Computed values

crystal	symmetry	case	theory	remark	result
hydroxylated (101) face of α-cristobalite SiO$_2$ with 4.9 OH nm⁻² present as single silanols	-	band of the bend of OH bonded to Si (mixed with the Si-O stretch of OH bonded to Si; motion of the slab's own bonds; the lower in wavenumber of 2 such; one mode per cell) at the reacting site before the step Hf-O-H* + SiMe3(NMe2) → Hf-O-SiMe3* + HNMe2 (earlier: HfCl4 binds at O-H and loses Cl as HCl, then H2O replaces the grafted group's Cl with OH, releasing HCl (three times)), computational cell 1.6 nm² in area	rev-vdW-DF2	such values missed their lab check in r2SCAN+rVV10	ω$_{harm}$ 975 cm-1
pristine Si(001)(2×1)	-	band of the Si-H stretch of SiH bonded to three Si (one mode per cell) at the reacting site after the step Ge2H6(g) → Ge2H5* + H* (at neighbouring atoms of two dimers in one row (bare Si and bare Ge)), computational cell 2.4 nm² in area	r2SCAN+rVV10	the product may have lower forms	ω$_{harm}$ 2137 cm-1; Morse-corrected vibrational frequency 2056 cm-1; harmonic frequency with H replaced by D 1538 cm-1
bare β-Si3N4(0001)	-	band of the rock of CH3 bonded to N (mixed with the antisymmetric N-C stretch of CH3 bonded to N; the 3rd highest in wavenumber of 3 such; one mode per cell) at the reacting site after the step SiMe3(NMe2) → SiMe3* + NMe2*, 1.5 nm² cell	r2SCAN+rVV10	such values missed their lab check in r2SCAN+rVV10; the product may have lower forms	ω$_{harm}$ 1084 cm-1; harmonic frequency with H replaced by D 837 cm-1
uncovered (111) face of rhodium	-	band of the antisymmetric Mo-O stretch of O bonded to Mo and Rh (one mode per cell) at the reacting site before the step MoO2Cl* → MoO2* + Cl* (earlier: MoO2Cl2 dissociates at its bond to Cl), computational cell 1.0 nm² in area	r2SCAN+rVV10	such values missed their lab check in r2SCAN+rVV10	ω$_{harm}$ 793 cm-1
wurtzite ZnO	P63mc	Ga on Zn's site next to Na on Zn's site, charge 0, C1 symmetry, local vibrational mode: the 3rd highest of 3 found about its light atoms, mostly of atoms other than the defect's Na	RPBE at r2SCAN's lattice	its lab check passed, but had no case like this; the defect has a further local mode, which wasn't calculated; may lie within the host's longitudinal optical band	harmonic vibrational wavenumber 589 cm-1
amorphous InGaZnO4 with 6.9 OH per nm²	-	band of the Ga-O stretch of OH bonded to Ga (mixed with the bend of OH bonded to two Zn; the lower in wavenumber of 2 such; 2 modes per cell) at the reacting site before the step O-H* + AlMe3 → O-AlMe2* + CH4, 1.2 nm² cell	DFT (PBEsol)	such values missed their lab check in r2SCAN+rVV10; one small patch, and a learned potential made the glass	intensity-weighted band centre (harmonic) 615 cm-1
uncovered (0001) face of ruthenium	-	band of the symmetric Ru-Si stretch of Si bonded to three Ru (one mode per cell) at the reacting site after the step SiH2* → SiH* + H* (earlier: SiH4 dissociates at its bond to H, then the fragment gives H to the face), computational cell 1.0 nm² in area	rev-vdW-DF2	such values missed their lab check in r2SCAN+rVV10; one H had left the Si atom beforehand, which the equation doesn't show; the product may have lower forms	ω$_{harm}$ 362 cm-1
zinc-blende gallium arsenide	F$\bar{4}$3m	vacancy-Si pair ($\mathrm{V_{As}}$–$\mathrm{Si_{As}}$), charge +2, Cs symmetry, local vibrational mode: the 3rd highest of 3, mainly a stretch of Ga-Si	r2SCAN meta-GGA	-	harmonic vibrational wavenumber 343 cm-1; harmonic frequency calculated in the 64-atom host supercell with one k-point 345 cm-1; harmonic vibrational frequency with silicon-30 substituted for the defect's silicon-28 atom 335 cm-1
wurtzite GaN	P63mc	Ca on Ga's site next to Si on Ga's site, charge 0, C1 symmetry, local vibrational mode: the 3rd highest of 9, mainly a stretch of N-Si	r2SCAN meta-GGA	may lie within the host's longitudinal optical band	harmonic vibrational wavenumber 767 cm-1; harmonic vibrational frequency with silicon-30 substituted for the defect's silicon-28 atom 764 cm-1; harmonic frequency ω with nitrogen-15 substituted for one nitrogen-14 atom at a distance of 1.79 Å from the defect's silicon 756 cm-1
ferroelectric orthorhombic hafnia	-	N-Mg pair ($\mathrm{N_{O}}$–$\mathrm{Mg_{Hf}}$), charge +3, at a 3-fold site of O, C1 symmetry, local vibrational mode: the highest of 3	r2SCAN meta-GGA	its lab check passed, but had no case like this	harmonic vibrational wavenumber 1293 cm-1; harmonic wavenumber after ¹⁴N → ¹⁵N isotopic substitution at the defect N atom 1269 cm-1
wurtzite AlN	P63mc	B on Al's site next to Si on Al's site, charge 0, C1 symmetry, local vibrational mode: the 2nd highest of 3, mostly of atoms other than the defect's B and Si, in a phonon gap	HSE06 at r2SCAN's lattice	its lab check passed, but had no case like this	harmonic vibrational wavenumber 604 cm-1
cubic scandia	-	vacancy-Al pair ($\mathrm{V_{Sc}}$–$\mathrm{Al_{Sc}}$), charge 0, C1 symmetry, further mode above the host's phonon bands: the only one, largest on an O with 1 Al, 3 Sc and 1 O as neighbours	r2SCAN meta-GGA	-	harmonic vibrational wavenumber 736 cm-1